DFT results

compound; case; theory; remark; ΔE_IS relative to a lone neutral passivated DB and HCl gas [eV]; relative energy of the transition structure (zero: neutral passivated defect alone + gaseous HCl) [eV]; ΔE of the final state (reference: passivated site alone at q = 0 and free HCl) [eV]; asymptotic reaction energy (separated reactants to separated products) [eV]
a Si dangling bond (backed by three N) near the interface of Si3N4 on the polar faces of Al0.25Ga0.75N; 1.0 Å into the amorphous Si3N4 from interface 2, the N face, (000-1), of Al0.25Ga0.75N against Si3N4, total charge 0, reaction: Si-H + HCl → Si-Cl + H2; RPBE; "one path at one site in one model; not checked against measurements"; 2.50; 2.98; 2.33; 0.74